We ran PET-OMat-S (machine-learned potential) on K2NaRbAg2Bi2 in Pm and found that its speed of sound (shear waves, polycrystal) is 1.167 km s⁻¹ and its Θ_D (elastic) is 117.5 K.
When Ba5SSe4 in No. 71 is calculated with r2SCAN, the speed of sound (shear waves, polycrystal) is 2.215 km s⁻¹ and the Θ_D (elastic) is 221.9 K.
When Ag2CsI3 in No. 71 is calculated with PBEsol, the speed of sound (shear waves, polycrystal) is 1.154 km s⁻¹ and the Θ_D (elastic) is 116.4 K.
When CdSbO2I in P21/m is calculated with r2SCAN, the speed of sound (shear waves, polycrystal) is 1.525 km s⁻¹ and the Θ_D (elastic) is 185.6 K.
When W2BaS6 in No. 12 is calculated with PBEsol, the speed of sound (shear waves, polycrystal) is 1.865 km s⁻¹ and the Θ_D (elastic) is 215.0 K.
When MoCrCa2O8 in No. 119 is calculated with PET-OMAD-S (machine-learned potential), the speed of sound (shear waves, polycrystal) is 2.897 km s⁻¹ and the Θ_D (elastic) is 399.9 K.
When Sn2NiCu5 in No. 139 is calculated with PET-OMat-S (machine-learned potential), the speed of sound (shear waves, polycrystal) is 1.900 km s⁻¹ and the Θ_D (elastic) is 263.6 K.
When BeCuAgSnTe4 in I-4 is calculated with PET-OMat-S (machine-learned potential), the speed of sound (shear waves, polycrystal) is 1.686 km s⁻¹ and the Θ_D (elastic) is 183.0 K.